Calculated properties

Task: estimate the vdW-DF3-opt1 result for LiTaIrAl (space group No. 216) (at 12 GPa).
Answer: calculated smallest direct gap 1.219 eV

Q: What does DFT (PBEsol) give for Ni5InP (space group No. 123)?
A: The formation energy is -0.37 eV/atom.

Task: estimate the PET-MAD-S 1.6+D3(BJ) (machine-learned potential) result for ScIn3GaN5 (space group No. 160).
Answer: volume 14.4 Å³/atom

Q: What does SevenNet-0 (machine-learned potential) give for Rb2Ca2SbBi (space group No. 99) (-1.5% uniaxial strain along [100])?
A: The volume is 43.2 Å³/atom.

Q: What does HISS give for Mg3Zr2 (space group R-3m)?
A: The volume is 23.7 Å³/atom.

Task: estimate the MVS result for Cs2CaMgF6 (space group Fm-3m).
Answer: mean electron effective mass 0.43 m_e

Q: What does HSE06 hybrid DFT give for YScCu2O2Te2 (space group No. 99) (on the lattice of YScCu2O2Se2)?
A: The calculated smallest direct gap is 2.632 eV.

Task: estimate the HSE06+D3 result for HfMo2O8 (space group P-3m1) (remark: without LO-TO splitting).
Answer: highest zone-center phonon frequency 1054 cm-1

Q: What does DFT (PBEsol) give for CuZrSe2 (space group No. 164) (on the lattice of LiZrSe2)?
A: The resistivity times mean free path, ρλ (in the basal plane) is 12.20 10⁻¹⁶ Ω m² and the resistivity times mean free path, ρλ (along c) is 57.02 10⁻¹⁶ Ω m².

Q: What does LAK give for La2BCl (space group No. 166)?
A: The density of states within about 0.2 eV of the Fermi level is 0.786 states/eV per atom and the mean Fermi velocity is 1.458 10⁵ m/s.

Q: What does PET-OMat-S (machine-learned potential) give for AgHg2GaS4 (space group I-42m)?
A: The lowest optical phonon at the zone centre (negative if imaginary) is 29.46 cm⁻¹.

Task: estimate the WC result for Zn3Ag (space group P-6m2) (on the lattice of Au3Ag) (remark: doubtful).
Answer: density of states within about 0.2 eV of the Fermi level 0.331 states/eV per atom and mean Fermi velocity 9.657 10⁵ m/s